PET-OMAD-S (machine-learned potential) run on (100)-oriented Ga2AgLa2 surface (space group P4/mbm, tetragonal), 10.6 Å film finished: surface energy = 1.0 J/m²
r²SCAN run on AuTa, slab cut parallel to the (101) plane, about 12 Å thick ({111} on the underlying cubic axes) finished: theoretical band gap = 0.0 eV
r²SCAN run on Mn3Si2Te6 (space group P-31c, trigonal), V_Mn^{×} (site 2 of 2), 44-atom cell (remark: not the ground state) finished: net spin moment of the cell = 53 μB, largest spin moment on one atom = 4.627 μB
HSE run on NiMoSrP2 (space group I-4m2, tetragonal), V_Sr^{×}, 25-atom cell, from the pure elements (remark: doubtful: it includes the strain energy of another functional's geometry) finished: defect formation energy = 2.8 eV